- Ba3Fe2O5Br2 (space group I213): r2SCAN+rVV10 net magnetic moment 0.00 μB per atom
- V3B (space group Pm-3n, No. 223): r2SCAN bulk modulus 209 GPa
- K2AgNbS4 (space group Fddd, No. 70): r2SCAN+rVV10 energy given off on taking up O2 5.17 eV per molecule, mass that the first step takes up as O2 5.9 %
- HfVCoAl (space group F-43m, No. 216): PBE density 8.68 g/cm³, energy above competing phases 147 meV/atom, cohesive energy 5.33 eV/atom
- Hf4Os7Ge6 (space group Im-3m, No. 229): PBE density 15.02 g/cm³, energy above competing phases 10 meV/atom, cohesive energy 6.70 eV/atom, states at Fermi level 0.08 per eV per atom
- CaAl2Si2-type BaMg2As2: HSE06 calculated band gap 1.67 eV
- K2SiN2 (space group Ibam), no spin: r2SCAN+rVV10 shear modulus 22 GPa, Young's modulus 58 GPa
- RbAgB2Se4 (space group P2/m, No. 10): r2SCAN+rVV10 density 4.42 g/cm³, cohesive energy 3.82 eV/atom